1. bare monoclinic HfO2(001), reacted SiMe3(NHSiMe3) (split into C3H10NSi (on Hf) and C3H9Si (on O)), coverage 0.95 per nm²: r2SCAN on r2SCAN+rVV10 geometries (remark: the surface is metastable, as it has a lower form; other products may be lower) vacuum level (VL) shift due to the adsorbate, referenced to the adsorbate-free surface -0.70 eV
2. gaseous InCl2(NMe2), name: dichloro(dimethylamido)indium: binary-encounter-Bethe (BEB) theory on Hartree-Fock orbitals with an ωB97M-V threshold (remark: this method missed its lab check) peak total electron-impact ionisation cross-section 17.2 Å²
3. gaseous CClBr2, name: dibromochloromethyl radical: binary-encounter-Bethe (BEB) theory on G0W0 levels//ωB97X-D3(BJ) (remark: not checked against measurements) electron ionization (EI) cross-section peak energy 65 eV
4. gas-phase dissociative electron attachment e⁻ + Zr(vinyl)4 → Zr(vinyl)3⁻ (rearranged) + C2H3: CCSD(T)//ωB97X-D3(BJ) (remark: not checked against measurements; a ground state's spin is unsure) thermochemical threshold at 0 K 2.71 eV